Calculated properties

- a-InGaZnO (In:Ga:Zn = 2:3:1), In atom (bonded to 6 O; 3.90 Å from the defect) at an O vacancy holding one H (charge +1; as H on metal; the missing O was bonded to 2 In and 2 Ga; nearest metals In at 2.1 Å, Ga at 2.2 Å, Ga at 2.4 Å, In at 2.5 Å and Zn at 2.9 Å): HSE06 on r2SCAN geometries (remark: such values missed their lab check, which had only other elements; a learned potential made the glass) quadrupole coupling C_Q of ¹¹⁵In -277 MHz
- Ta-site Be in amorphous Ru50Ta50, average over sites: DFT-r2SCAN (remark: not checked against measurements; a learned potential made the glass; only 2 sites gave a value) substitution energy (against bulk Be and bulk Ta) 0.68 eV
- O3≡Si• dangling bond near the SiO2/Si0.75Ge0.25(001) interface, with the Si0.75Ge0.25 pseudomorphically strained to Si, 3.6 Å into the amorphous SiO2 from interface 2, total charge 0, reaction: Si-H + NH3 → Si-NH2 + H2: RPBE (remark: one path at one site in one model; the products have a lower arrangement; not checked against measurements) energy of the final state relative to the neutral passivated site alone and NH3 in the gas 0.36 eV
- monoclinic ZrO2 in P21/c, Nb on Zr's site next to interstitial O, charge -2, spin 1/2, about C1 symmetry, nucleus: O with 3 Zr at 2.15 to 2.25 Å and 1 Nb at 2.33 Å, 2.33 Å from the atom with the most spin: r2SCAN on HSE06 geometries (remark: in a test radical the isotropic part was over 25% off the all-electron value) isotropic ¹⁷O hyperfine coupling a -4.00 MHz, axial ¹⁷O hyperfine coupling b (A∥ = a + 2b) -2.16 MHz
- gaseous Rh(CO)2(NO), name: dicarbonyl(nitrosyl)rhodium: binary-encounter-Bethe (BEB) theory on G0W0 levels//ωB97X-D3(BJ) (remark: not checked against measurements) electron-impact ionization rate coefficient (Maxwellian electrons, kT = 2 eV) 6.3e-16 m³/s, electron-impact ionization rate coefficient (Maxwellian electrons, kT = 3 eV) 4e-15 m³/s, electron-impact ionization rate coefficient (Maxwellian electrons, kT = 5 eV) 2.2e-14 m³/s, electron-impact ionization rate coefficient (Maxwellian electrons, kT = 10 eV) 1.1e-13 m³/s
- monoclinic HfO2, Sn_Hf–W_Hf center, charge 0, spin 1, about C1 symmetry, nucleus: Sn with 7 O at 2.03 to 2.35 Å, part of the defect, 3.41 Å from the atom with the most spin: DFT-HSE06 net spin on the atom (in its Voronoi cell) 0.014 electrons, net s spin on the atom (in its PAW sphere) 0.017 electrons, net p spin on the atom (in its PAW sphere) 0.005 electrons
- α-cristobalite SiO2(101) surface with 4.9 single silanol groups per nm², adsorbed product of the step O-SiMe2(NMe2)* + O3 → O-SiMe(NMe2)(OOOMe)* (earlier: SiMe2(NMe2)2 binds at O-H and loses NMe2 as HNMe2), 0.61 nm⁻² coverage: r2SCAN on r2SCAN+rVV10 geometries (remark: the product may have lower forms) shift of the vacuum level by the adsorbate (relative to the adsorbate-free surface) -0.02 eV
- gaseous ZrF2(NMe2), name: (dimethylamido)difluorozirconium: G0W0@ωB97X-D3(BJ)//ωB97X-D3(BJ) (remark: not checked against measurements) binding energy of occupied level 1 (counted from the highest, with levels of like energy grouped) 6.9 eV, binding energy of occupied level 2 (counted from the highest, with levels of like energy grouped) 9.2 eV, binding energy of occupied level 3 (counted from the highest, with levels of like energy grouped) 11.7 eV, binding energy of occupied level 4 (counted from the highest, with levels of like energy grouped) 13.6 eV, binding energy of occupied level 5 (counted from the highest, with levels of like energy grouped) 14.1 eV, binding energy of occupied level 6 (counted from the highest, with levels of like energy grouped) 14.4 eV
- WF6 adsorbed on GaN(10-10) with one NH2 on each top Ga and one H on each top N, coverage 1.01 × 10¹⁴ cm⁻², molecular state: r2SCAN+rVV10 (remark: a bond of the surface opens) net Bader charge on the adsorbate -0.64 e, vacuum level shift on adsorption 1.82 eV
- the reactant complex of the gas-phase ligand exchange Ti(N(CH3)2)2Cl2 + Al(CH3)3 → Ti(N(CH3)2)2(CH3)Cl + Al(CH3)2Cl, singlet: PW6B95-D3(BJ)//ωB97X-D3(BJ) (remark: not checked against measurements) enthalpy at 298 K relative to the separated reactants -77.6 kJ/mol
- the reaction Rh(Me-amd)(CO)2* → Rh(CO)2* + Me-amd* on Rh(111) precovered with 10.2 Si per nm², 1.57 nm² cell, Me-amd: N,N'-dimethylacetamidinate: harmonic transition-state theory on optB88-vdW//rev-vdW-DF2 (remark: the same calculation in rev-vdW-DF2 missed its lab check on clean surfaces' barriers; the surface itself rearranges; may be too fast, as any rise to the separated fragments isn't counted) log10 of the forward rate constant in s⁻¹ (200 °C) 12.0, log10 of the forward rate constant in s⁻¹ (300 °C) 12.1, log10 of the forward rate constant in s⁻¹ (400 °C) 12.2, log10 of the reaction probability per collision from the gas (300 °C) 0.0
- reaction Ru(dmbd)(CO)3* → Ru(CO)3* + dmbd* on Al-terminated RuAl(100) precovered with 22.3 Ru per nm², 1.61 nm² cell, dmbd: 2,3-dimethylbutadiene: RPBE//rev-vdW-DF2 (remark: the surface itself rearranges; may include the slab's own magnetism; the layer rearranges into a higher form than its reference, and a lower one may exist; the search may have missed a lower arrangement of the layer; no saddle was found on the path) energy of the proposed path's top relative to the gas-phase reactant -2.20 eV